When rhombohedral perovskite BiAlO3 (gap: HSE06, wavelength: 589, thickness: 500) is calculated with an independent-particle absorption spectrum with spin-orbit coupling (r2SCAN, with HSE06's shift), the calculated optical absorption edge minus bandgap (with SOC) is 0.02 eV, the n(589 nm) with SOC is 2.48 and the optical birefringence at λ = 589 nm with spin-orbit interaction is 0.086.